First-principles data

* clean (010) face of orthorhombic NiSi (Pnma, shortest axis b), surface Ni atom (bonded to 4 Si, and to Cl of the adsorbate; 0.1 Å above the adsorbate-free surface's top heavy atom) beside reacted BCl3 (split into BCl2 (on Ni and Si) and Cl (on Si)), surface concentration Γ = 0.89 nm⁻²: RPBE ΔSCF on r²SCAN+rVV10 geometries (remark: its lab check passed, but had no case like this; the thin slab distorts; the surface is metastable, as it has a lower form; other products may be lower) Ni 2p3/2 binding energy shift relative to the substrate peak -0.96 eV